DFT results

Crystal & Space group & System & Functional & Remark & Result \\
\hline
vapor-phase oxidative addition (OA) step IrCl3 + H2O → IrH(OH)Cl3 & - & - & PBE0-D3(BJ)//ωB97X-D3(BJ) & the same calculation in ωB97M-V missed its lab check on activation energies; strong spin-orbit coupling is left out & activation enthalpy at 298 K relative to the separated reactants on the triplet surface 46.8 kJ mol⁻¹ \\
ScN & #225 & pure shear stress on the (001) plane in the [110] direction & r2SCAN & on a k-mesh that may miss the band edges & calculated E$_{g}$ at 0% strain in shear 0.33 eV; calculated E$_{g}$ at 1.4% strain in shear 0.28 eV; calculated E$_{g}$ at 3.5% strain in shear 0.20 eV; calculated E$_{g}$ at 7% strain in shear 0.07 eV; calculated E$_{g}$ at 10.5% strain in shear 0.00 eV; calculated E$_{g}$ at 14% strain in shear 0.00 eV \\
the reaction BH2OC(CH3)(CHC(CH3)(O))* → BHOC(CH3)(CHC(CH3)(O))* + H* on Ir(211) & - & - & harmonic transition-state theory on optB88-vdW//rev-vdW-DF2 & the same calculation in rev-vdW-DF2 missed its lab check on barriers; a bond is so stretched that an adsorbate may be little more than its pieces; a lower, chelated state may have been missed; the path may not begin at the reactant's pose; no saddle, as the path falls straight to the products & log10 k$_{fwd}$ (s⁻¹) at 200 °C 11.1; log10 k$_{fwd}$ (s⁻¹) at 300 °C 11.4; log10 k$_{fwd}$ (s⁻¹) at 400 °C 11.6 \\
FE PbZr$_{0.5}$Ti$_{0.5}$O$_{3}$ (tetragonal, P4mm, (001) orientation) contacted on both sides by TiN(001) electrodes shorted together & - & 16 cation planes thick, ending in (Zr,Ti)O2 below and PbO above, ordered alloy, rock-salt TiN strained to fit the film, abrupt single-domain model, polarized away from the top interface, planes counted from the interface that the polarization points away from & r2SCAN+rVV10 & not checked against measurements; the electrode is strained by up to 5.5% & local cation–anion polar displacement normal to the interface at cation plane 7 0.47 Å; local cation–anion polar displacement normal to the interface at cation plane 8 0.35 Å; local cation–anion polar displacement normal to the interface at cation plane 9 0.46 Å; local cation–anion polar displacement normal to the interface at cation plane 10 0.34 Å; local cation–anion polar displacement normal to the interface at cation plane 11 0.45 Å; local cation–anion polar displacement normal to the interface at cation plane 12 0.32 Å \\